crystal & space group & case & method & remark & result \\
\hline
(100) Cs2PdTe2 surface & Immm & film 8.1 angstroms in thickness & r²SCAN & - & ionization potential 2.65 eV \\
(001) Ti2TaNb3 surface & P-1 & film 13.8 angstroms in thickness & r2SCAN-L & - & work function 4.59 eV \\
KH2NiPO5 & Pmn2_1 & - & HSE06 & - & lattice constant a 5.562 Å; lattice constant b 8.286 Å; lattice constant c 4.735 Å; density 3.208 g/cm³; mean distance to the nearest neighbour 1.530 Å; shortest distance between two atoms 0.974 Å \\
VPt3Se8 & P2/m & neutral Se-on-Pt antisite defect (site 2 of 3), calculated in a cell of 24 atoms & rVV10 & - & mean outward shift of the defect site's first shell of neighbours 0.142 Å; largest shift of a host atom 0.199 Å \\
VCr2Pt8 & Immm & - & HSE06 & - & calculated band gap 0.00 eV \\
(11-20) La2CoSi surface & R3m & film 6.1 angstroms in thickness & PBEsol & - & work function 2.97 eV \\
NaCu3ZrTe2S2 & Cmm2 & - & DD-RSH-CAM+SOC & - & calculated band gap 2.60 eV \\
LaAl3O6 & C2/c & - & HSE06 & - & shortest distance between two atoms 1.715 Å \\
Ge2STe & P21/m & (010) surface, 10.0 Å film & HSE06 & - & mean distance to the nearest neighbour 2.463 Å; distance between the film's outermost nuclei 8.112 Å; shortest distance between two atoms 2.216 Å \\
NbPdSi & Pnma & Au atom occupying a Pd lattice site, site fraction 1/8 & TM & - & density of states within about 0.4 eV of the Fermi level 0.551 states/eV per atom \\
(11-20) Zr4InSiC2 surface & P-6m2 & film 8.3 angstroms in thickness & HSE06 & doubtful: it includes the strain energy of another functional's geometry & surface energy 2.06 J/m² \\
Ba2Ti6O13 & C2/m & - & r²SCAN & - & lattice constant a 14.98 Å; lattice constant b 3.950 Å; lattice constant c 9.091 Å \\
Y3RhPd2Sn3 & P-62m & - & mBEEF & - & calculated band gap 0.00 eV \\
Nb2V2C3 & R3m & - & r2SCAN-L & - & density of states within about 0.4 eV of the Fermi level 0.592 states/eV per atom \\
Gd2CuS2Te2O14 & P-1 & neutral O vacancy defect (site 3 of 7), 42-site supercell, all Δμ = 0 relative to the elemental phases & HSE06 & doubtful: it includes the strain energy of another functional's geometry & formation energy 3.11 eV \\
(110) Hg2SSe surface & I-42d & film 10.6 angstroms in thickness & LDA & - & calculated smallest direct gap 0.374 eV \\